* Ru at the Σ9 (221)[1-10] symmetric tilt grain boundary in fcc Rh, sitting substitutionally on Rh positions, solute excess counted as 2.31 solute atoms per nm²: r²SCAN shortest Ru–Rh interatomic distance 2.66 Å, QTAIM (Bader) atomic charge of the Ru solute 0.26 e, additional expansion perpendicular to the boundary plane vs. the clean boundary 0.00 Å